the (11-21) 4H-Ge surface was studied in r2SCAN, where its γ_surf equals 1.15 J/m2. Measurements on Ge (Fd-3m) find a surface energy of 1.06 J/m² ({111} implied).

orthorhombic In2HfO5 (Pnma) was studied in r2SCAN, where its theoretical band gap equals 2.20 eV.

Within r2SCAN, hexagonal K2GeSi3O9 (P63/m) is found to have a magnetization M of 0.00 μB per atom.

Within r2SCAN+rVV10, La2CoTiS5 (Pnma) is found to have a formation enthalpy of -1.92 eV/atom.